GeSc2Te4 (R-3m), +0.5% biaxial strain in the (0001) plane | HSE06 | theoretical minimum direct band gap: 1.532 eV
InZrF5 (Imm2) | r²SCAN+SOC | theoretical minimum direct band gap: 4.159 eV
KSnFI2 (P21/m), -1.5% biaxial strain in the (001) plane | rVV10 | atomic volume: 31.8 Å3/atom
CsAsS<sub>2</sub> (R-3m, No. 166) | DD-RSH-CAM | theoretical minimum direct band gap: 2.248 eV